Calculated properties

At the r²SCAN level, Ag2 F5 (P4/m) shows a reaction energy for F$_{2}$ evolution of 1.57 eV per molecule and a relative mass loss Δm/m$_{0}$ for the first F$_{2}$ release step of 6.1 %.